First-principles data

| formula | symmetry | system | theory | remark | result |
|---|---|---|---|---|---|
| 3R-tungsten disulfide | R3m, #160 | free-standing 2D crystal, 2 layers | PBE+D3(BJ) | - | CBM effective mass 0.64 m0 |
| monoclinic SnSi5C6 | C2, #5 | C_i⁰ defect, 36-atom cell, from the pure elements | PBEsol+D3 | doubtful: it includes the strain energy of another functional's geometry | energy of formation 5.79 eV |
| Li3Cl2Br | P3m1 | Se substituting for Br (site 1 of 2), 12.5% Se | PBE0 | doubtful | total magnetic moment per cell 1 μ_B |
| monoclinic MgCd2S2Se | Cm, #8 | Cl_S defect (next to 3 Cd and 1 Mg), under -2.4% of biaxial strain in the (11-20) plane (on the ordered crystal's own axes), 1 in 8 | PET-OMat-S (machine-learned potential) | - | substitutional energy 0.11 eV |
| hexagonal Cu3Sn(0001) slab | P63/mmc, #194 | 4.3 Å film | PBEsol+D3 | - | N(E) within ~0.2 eV of EF 0.497 states/eV per atom |
| Li2AgGe | Fm-3m | (110) surface, 4.4 Å film | PBEsol | - | surface energy 0.59 J m-2 |
| cadmium germanium nitride (CdGeN2) | - | (11-20)-oriented film, about 8 Å thick (on the ordered crystal's own axes), with Hg for the outermost Cd | LDA | - | ionization potential 5.70 eV |
| W2Te3Se | P3m1 | - | rev-vdW-DF2 | - | ρ_calc 9.442 g/cm^3; ⟨dNN⟩ 2.681 Å; lattice parameter a 3.485 Å; lattice parameter c 13.87 Å; mean separation ⟨d⟩ between tellurium and its 3 closest neighbors 2.736 Å; mean separation ⟨d⟩ between selenium and its 3 closest neighbors 2.574 Å |
| BaSrZrTiO6 | F-43m | - | PBE+U | - | cell volume per atom 13.7 Å³/atom |
| chalcopyrite MgSiP2 | I-42d | - | r2SCAN | - | ΔHf -0.53 eV atom⁻¹ |
| cubic NaO3Br(001) slab | P213, #198 | 13.3 Å film | HSE06@PBE | - | calculated min. direct gap 6.206 eV |
| Cs2ZrI6 | Fm-3m | (111) surface, 6.7 Å film | PBE | - | calculated VBM–CBM gap 1.95 eV |
| 1T-hafnium diselenide | P-3m1, #164 | free-standing 2D crystal, 1 layer | LDA | - | ΔHf -1.27 eV atom⁻¹ |
| Si2GeSn | P3m1 | - | optB86b-vdW | - | N(E) within ~0.4 eV of EF 0.087 states/eV per atom |
| hexagonal VMoN2 | P-6m2, #187 | - | PBE | - | lattice parameter a 2.822 Å; lattice parameter c 5.474 Å; ρ_calc 7.693 g/cm^3; ⟨dNN⟩ 2.113 Å; smallest interatomic separation 2.099 Å |
| rhombohedral Zn2SnGeO6 | R3, #146 | - | PBE | - | static k value 17.4 |
| Hg2Zn3S4Se | Imm2 | (010) surface, 7.9 Å film | PBEsol | - | surface energy 0.35 J m-2 |
| epsilon-Ag3Sn | Pmmn | (100) surface, 7.2 Å film | LDA | doubtful: it includes the strain energy of another functional's geometry | surface energy 0.94 J m-2 |
| monoclinic yttrium niobate (YNbO4) | P2/c, #13 | (001) surface plane, 5.3 Å film | LDA | - | EA 3.41 eV |
| rhombohedral ordered Ge1.5Si1.5N4 | R3, #146 | V_Si⁰ defect, 28-atom cell | PBEsol | - | mean outward relaxation of the nearest neighbours around the defect 0.152 Å; largest displacement of a host atom 0.281 Å |
| wurtzite CuCl | P63mc | (11-20) surface, 3.8 Å film | PBE | - | surface energy 0.03 J m-2 |
| monoclinic wolframite scandium niobate | - | - | PBE | - | ρ_calc 4.698 g/cm^3; ⟨dNN⟩ 1.952 Å; lattice parameter a 4.841 Å; unit cell dimension b 5.752 Å; lattice parameter c 5.125 Å; lattice angle β of the conventional cell 91.00 degrees |
| orthorhombic AlIn2Ga3Sb6 | C222, #21 | - | LDA | doubtful: it includes the strain energy of another functional's geometry | mixing energy relative to InGaSb2 and AlGaSb2 in the C222 structure -6.193 meV/atom |
| trigonal ordered Mg0.5Zn0.5O | P3m1, #156 | V_Zn⁰ defect (site 1 of 2), 32-atom cell | PBEsol | - | mean outward relaxation of the nearest neighbours around the defect 0.201 Å; largest displacement of a host atom 0.375 Å |